First-principles data

| Crystal | Space group | Case | Theory | Remark | Result |
|---|---|---|---|---|---|
| Mo | Im$\bar{3}$m, no. 229 | freestanding 2.28-nm-thick (111)-oriented thin film, 25 atomic layers, 300 K, current along [10-1] | r²SCAN | not checked against measurements | width-normalized ballistic conductance at ΔE$_{F}$ = -0.2 eV 16.5 G₀/nm; width-normalized ballistic conductance at ΔE$_{F}$ = -0.1 eV 14.0 G₀/nm; width-normalized ballistic conductance at ΔE$_{F}$ = +0.1 eV 14.0 G₀/nm; width-normalized ballistic conductance at ΔE$_{F}$ = +0.2 eV 16.7 G₀/nm |
| Ir | Fm$\bar{3}$m, no. 225 | freestanding 0.19-nm-thick (100)-oriented thin film, 1 atomic layer, 300 K, current along [001] | PBEsol on rescaled r²SCAN geometries | not checked against measurements; the relaxation wasn't fully converged; functionals differ widely on its moments | G$_{ball}$/W 11.8 G₀/nm; area-specific ballistic conductance G$_{bal}$/A 4.76 ×10¹⁵ S/m²; specific ballistic conductance (G/A) divided by its bulk value 2.31; conductivity relative to bulk at the same constant relaxation time 1.83; percentage of ballistic conductance carried by majority-spin electrons 46 % |
| MoP | P$\bar{6}$m2, no. 187 | freestanding 0.49-nm-thick (11$\bar{2}$0)-oriented thin film, 3 atomic layers, 300 K, current along [1-100] | PBEsol on rescaled r²SCAN geometries | not checked against measurements | width-normalized ballistic conductance at ΔE$_{F}$ = -0.2 eV 2.44 G₀/nm; width-normalized ballistic conductance at ΔE$_{F}$ = -0.1 eV 2.03 G₀/nm; width-normalized ballistic conductance at ΔE$_{F}$ = +0.1 eV 2.58 G₀/nm; width-normalized ballistic conductance at ΔE$_{F}$ = +0.2 eV 2.16 G₀/nm |
| NiAl | Pm$\bar{3}$m, no. 221 | freestanding 0.74-nm-thick (111)-oriented thin film, 9 atomic layers, both faces Al-terminated, with 7.1 Cl atoms/nm² adsorbed in an ordered layer on the top face, 300 K, current along [10-1] | RPBE on rescaled r²SCAN geometries | not checked against measurements | width-normalized ballistic conductance at ΔE$_{F}$ = -0.2 eV 7.12 G₀/nm; width-normalized ballistic conductance at ΔE$_{F}$ = -0.1 eV 7.94 G₀/nm; width-normalized ballistic conductance at ΔE$_{F}$ = +0.1 eV 10.1 G₀/nm; width-normalized ballistic conductance at ΔE$_{F}$ = +0.2 eV 10.2 G₀/nm |
| CoSi$_{2}$ | Fm$\bar{3}$m, no. 225 | freestanding 1.24-nm-thick (100)-oriented thin film, 9 atomic layers, both faces Si-terminated, with 7.1 F atoms/nm² adsorbed in an ordered layer on the top face, 300 K, current along [001] | RPBE on rescaled r²SCAN geometries | not checked against measurements | width-normalized ballistic conductance at ΔE$_{F}$ = -0.2 eV 12.8 G₀/nm; width-normalized ballistic conductance at ΔE$_{F}$ = -0.1 eV 12.5 G₀/nm; width-normalized ballistic conductance at ΔE$_{F}$ = +0.1 eV 11.7 G₀/nm; width-normalized ballistic conductance at ΔE$_{F}$ = +0.2 eV 10.6 G₀/nm |
| IrAl | Pm$\bar{3}$m, no. 221 | freestanding 2.33-nm-thick (110)-oriented thin film, 11 atomic layers, 300 K, current along [001] | r²SCAN | not checked against measurements | width-normalized ballistic conductance at ΔE$_{F}$ = -0.2 eV 14.5 G₀/nm; width-normalized ballistic conductance at ΔE$_{F}$ = -0.1 eV 13.5 G₀/nm; width-normalized ballistic conductance at ΔE$_{F}$ = +0.1 eV 13.1 G₀/nm; width-normalized ballistic conductance at ΔE$_{F}$ = +0.2 eV 12.8 G₀/nm |
| Cu | Fm-3m | free-standing 5.06 nm thick (110) film, 40 atomic layers, 300 K, current along [001] | PBEsol on rescaled r²SCAN geometries | not checked against measurements | width-normalized ballistic conductance at ΔE$_{F}$ = -0.2 eV 62.9 G₀/nm; width-normalized ballistic conductance at ΔE$_{F}$ = -0.1 eV 63.8 G₀/nm; width-normalized ballistic conductance at ΔE$_{F}$ = +0.1 eV 64.3 G₀/nm; width-normalized ballistic conductance at ΔE$_{F}$ = +0.2 eV 64.7 G₀/nm |
| RuAl | Pm-3m | free-standing 0.63 nm thick (110) film, 3 atomic layers, with 7.9 O atoms/nm² adsorbed in an ordered layer on the top face, 300 K, current along [1-10] | r²SCAN | not checked against measurements; magnetic here, unlike the bulk, perhaps spuriously; functionals differ widely on its moments | G$_{ball}$/W 5.50 G₀/nm; area-specific ballistic conductance G$_{bal}$/A 0.673 ×10¹⁵ S/m²; specific ballistic conductance (G/A) divided by its bulk value 0.495; conductivity relative to bulk at the same constant relaxation time 0.340; percentage of ballistic conductance carried by majority-spin electrons 36 %; ballistic conductance relative to the clean film along the same crystal direction 0.784 |
| Rh | Fm$\bar{3}$m, no. 225 | freestanding 0.76-nm-thick (100)-oriented thin film, 4 atomic layers, 300 K, current along [001] | RPBE on rescaled r²SCAN geometries | not checked against measurements; functionals differ widely on its moments | G$_{ball}$/W 20.7 G₀/nm; area-specific ballistic conductance G$_{bal}$/A 2.08 ×10¹⁵ S/m²; specific ballistic conductance (G/A) divided by its bulk value 0.893; conductivity relative to bulk at the same constant relaxation time 0.619; percentage of ballistic conductance carried by majority-spin electrons 42 % |
| Al$_{3}$Sc | Pm$\bar{3}$m, no. 221 | freestanding 4.95-nm-thick (111)-oriented thin film, 21 atomic layers, 300 K, current along [1-21] | RPBE on rescaled r²SCAN geometries | not checked against measurements | width-normalized ballistic conductance at ΔE$_{F}$ = -0.2 eV 27.5 G₀/nm; width-normalized ballistic conductance at ΔE$_{F}$ = -0.1 eV 25.7 G₀/nm; width-normalized ballistic conductance at ΔE$_{F}$ = +0.1 eV 24.6 G₀/nm; width-normalized ballistic conductance at ΔE$_{F}$ = +0.2 eV 24.6 G₀/nm |
| Ru | P6$_{3}$/mmc, no. 194 | freestanding 0.43-nm-thick (0001)-oriented thin film, 2 atomic layers, 300 K, current along [1-100] | PBEsol + non-self-consistent spin-orbit coupling on rescaled r²SCAN geometries | not checked against measurements | G$_{ball}$/W 8.46 G₀/nm; area-specific ballistic conductance G$_{bal}$/A 1.55 ×10¹⁵ S/m²; specific ballistic conductance (G/A) divided by its bulk value 1.10; conductivity relative to bulk at the same constant relaxation time 0.794 |
| Co | P6$_{3}$/mmc, no. 194 | freestanding 1.78-nm-thick (0001)-oriented thin film, 9 atomic layers, 300 K, current along [11-20] | RPBE on rescaled PBEsol geometries | not checked against measurements | G$_{ball}$/W 25.7 G₀/nm; area-specific ballistic conductance G$_{bal}$/A 1.09 ×10¹⁵ S/m²; specific ballistic conductance (G/A) divided by its bulk value 1.02; conductivity relative to bulk at the same constant relaxation time 1.07; percentage of ballistic conductance carried by majority-spin electrons 46 % |
| CuAl$_{2}$ | I4/mcm, no. 140 | freestanding 0.57-nm-thick (110)-oriented thin film, 5 atomic layers, both faces Al-terminated and cut 1.35 Å above the next Al layer, with 4.9 N atoms/nm² adsorbed in an ordered layer on the top face, 300 K, current along [1-1-1] | PBEsol on rescaled r²SCAN geometries | not checked against measurements | G$_{ball}$/W 5.70 G₀/nm; area-specific ballistic conductance G$_{bal}$/A 0.780 ×10¹⁵ S/m²; specific ballistic conductance (G/A) divided by its bulk value 0.793; conductivity relative to bulk at the same constant relaxation time 0.468; ballistic conductance relative to the clean film along the same crystal direction 0.698 |